Simulation summary

According to MS-B86bl, Hf₂Mn₄Al₃ (P3̄m1, trigonal) (spins ferromagnetic) has a magnetic moment of 0.33 μB per atom. According to r2SCAN, MnO (Cm, monoclinic) (at 6 GPa) has a magnetic moment of 0.00 μB per atom. At the OFR2 level, LaNiO2 (P4/mmm) shows a magnetic moment of 0.18 μB per atom. According to HSE06, Ta2CoAl4 (Cm) has a magnetic moment of 0.26 μB per atom. According to PBEsol, Cr₄CoGaS₈ (F4̄3m, cubic) (remark: doubtful) has a magnetic moment of 0.67 μB per atom. According to HSE06, IrCo₅ (P6̄2m, hexagonal) (+1.2% shear strain between [1-100] and [0001]) (remark: doubtful: the cell isn't fully relaxed) has a magnetic moment of 1.78 μB per atom. At the RS-DDH level, LiFeF6 (R-3) shows a magnetic moment of 0.38 μB per atom. According to SCAN+rVV10, CoZn (Pmmn, orthorhombic) (remark: doubtful: it relaxed to a cell whose proportions differ from the given one's by over 8%) has a magnetic moment of 0.70 μB per atom.